Calculated properties

Q: What does r²SCAN give for Hf4NbC5 (I4/m)?
A: The states at the Fermi level per eV per atom of its element (Hf 5d) is 0.16, the states at the Fermi level per eV per atom of its element (Nb 4d) is 0.37 and the states at the Fermi level per eV per atom of its element (C 2p) is 0.16.